Simulation summary

Crystal	Case	Method	Remark	Result
gaseous Co(CO)2(NO)(NH3)⁻	doublet, anion of: amminedicarbonyl(nitrosyl)cobalt	ωB97X-D3(BJ)	the ion is at best metastable	Hirshfeld spin population on the nitrosyl ligand 1.49; Hirshfeld spin population on the ammine ligand 0.03
gaseous HfBr(NMe2)3	name: bromotris(dimethylamido)hafnium	ωB97M-V//ωB97X-D3(BJ)	not checked against measurements	vertical ionization energy 8.18 eV; adiabatic ionization energy 7.50 eV